Crystal  Symmetry  System  Method  Remark  Result
Cs2MgPbSe2S2  C2  -  DFT-r2SCAN  -  hole mass (harmonic mean over directions) 0.823 m_e; highest zone-centre vibration of the computed cell 311.4 cm⁻¹; energy of mixing from Cs2MgPbSe4 and Cs2MgPbS4 in the I-42m structure 4.040 meV/atom
InGa3P4  Pm  at 3 GPa  PBE0  -  calculated band gap 2.62 eV
Nb₃Zr₄  I4/mmm, #139  on the lattice of Ta4Nb3  r2SCAN+SOC  -  density of states within about 0.2 eV of the Fermi level 1.593 states/eV per atom
AuCl  I41/amd  -1.5% biaxial strain in the (001) plane  DFT-r2SCAN  -  volume 25.3 Å³ per atom
Ni₂PtMo  I4̄m2, #119  -  DFT-PBEsol  -  resistivity times mean free path, ρλ (mean over directions) 9.809 10⁻¹⁶ Ω m²; resistivity times mean free path, ρλ (in the basal plane) 7.788 10⁻¹⁶ Ω m²; resistivity times mean free path, ρλ (along c) 20.38 10⁻¹⁶ Ω m²; Poisson's ratio (Hill average) 0.326; longitudinal speed of sound in a polycrystal 5.606 km/s; transverse speed of sound in a polycrystal 2.849 km/s
ordered Zn₀.₅Hg₀.₅Se  P3m1, #156  -  PBE0  -  calculated band gap 1.22 eV
Y₅Ge  C2/m, #12  -  PET-OMat-S (machine-learned potential)  doubtful; without LO-TO splitting  top optical phonon 209 cm⁻¹
Ru₄SrBaGe₂AsP  Amm2, #38  -  DFT-PBEsol  -  volume 19.1 Å³ per atom
Sn3PbO6  R3  -  DFT-PBEsol  -  energy of formation -1.27 eV per atom
ordered HgSe₀.₇₅Te₀.₂₅  R3m, #160  -1.2% biaxial strain in the (11-20) plane  DFT-PBEsol  without LO-TO splitting  top optical phonon 175 cm⁻¹
Mo₂Ta₂CN₃  Pmm2, #25  -  DFT-r2SCAN  -  electron-phonon coupling constant λ 0.663; electrons' mean free path at 300 K 4.696 nm
LiClF₂  C2/m, #12  -  DFT-PBEsol  -  mean electron mass 1.33 electron masses
ordered TaSi₀.₅Ge₁.₅  P3m1, #156  -  optB88-vdW  -  volume 23.8 Å³ per atom
Zr2Cd  I4/mmm  -  PET-OMAD-S (machine-learned potential)  -  volume 21.3 Å³ per atom
ZrTa₂AsP₂  Amm2, #38  -  DFT-r2SCAN  -  resistivity at 300 K 66.0 μΩ cm
dihafnium nitride  P4₂/mnm, #136  -  MS0  -  calculated band gap 0.00 eV